Formula & Theory & net energy change on hopping [eV] & Hopping barrier [eV] \\
\hline
Pt hopping along Si⁴⁺-O-Si⁴⁺ in amorphous SiO2, model A (across 12: Si-O-Si 129°) & PET-MAD (a learned potential) & 0.194 & 0.555 \\
B hopping along Si³⁺-Si³⁺-O at a Si(001)/SiO2 interface, model B (entry 3: Si-Si 2.26 Å, Si-O-Si 128°) & PET-MAD (a learned potential) & -2.56 & 0.683 \\
N diffusion step along the Si¹⁺–B–Ga linkage (B-for-O and Ga-for-Si³⁺ substitutions) at the interface between Si(001) and SiO2 (model B, +8.5% strain, crossing site 31, Si–O–Si angle of 167°) & PET-MAD (a learned potential) & 0.154 & 1.76 \\
Ge jump along CH2–Si(IV)–CH2, with CH2 substituted for O, in model D of the SiO2/Si(110) interface (around site 6, Si–O–Si bond angles 127° and 123°) & r²SCAN (VASP, relaxed) & -0.882 & 0.303 \\
B hopping along O-Si⁴⁺-NH(for O) at a thick rough Si(001)/SiO2 interface, model C (around 25: Si-O-Si 136° and 142°) at -2.0% strain with charge +1 & PET-MAD (a learned potential) & -0.862 & 2.02 \\
Si diffusion via the O–Si⁴⁺–O path at the +3.2%-strained SiO2/Si(110) interface (model A, hop around site 8, ∠Si–O–Si = 129° and 153°) & r²SCAN (VASP, relaxed) & -0.413 & 0.539 \\
Si hopping along Ge(for Si³⁺)-O-Ge(for Si⁴⁺) at a Si(110)/SiO2 interface, model D (across 3: Si-O-Si 125°) at -3.0% strain & PET-MAD (a learned potential) & 0.875 & 1.24 \\
Se migration along Si³⁺-O-Si⁴⁺ at the Si(001)/SiO2 interface (model A, across site 12, Si-O-Si angle 140°) & HSE & 0.029 & 1.42 \\
Ca hopping along O-Si⁴⁺-O in amorphous SiO2, model A (around 1: Si-O-Si 119° and 138°) & HSE & 0.0994 & 0.0994 \\
O migration along the Si⁰–Si²⁺–O path at the Si(001)/SiO2 interface under +2.0% strain (model B, entry 35, Si–Si bond length 2.42 Å, Si–O–Si bond angle 145°) & r²SCAN (VASP, on a learned potential's structure) & 6.16 & 6.30 \\
Sb hopping along O-Si⁴⁺-O in amorphous SiO2, model A (around 1: Si-O-Si 119° and 138°) & PET-MAD (a learned potential) & -0.0846 & 0.355 \\
Pd diffusion hop along the S_O–Si⁴⁺–S_O path in a-SiO2 (model A, around site 30, ∠Si–O–Si = 127° and 132°) & PET-MAD (a learned potential) & 0.0441 & 0.392 \\